Computed values

[PBEsol on HSE06 geometries] m-hafnium oxide, W–Al complex (W_Hf–Al_Hf), charge -1, spin 1, about C1 symmetry, nucleus: Al with 6 O at 1.85 to 2.12 Å, part of the defect, 3.35 Å from the atom with the most spin: atomic spin population (Voronoi partitioning) = 0.011 electrons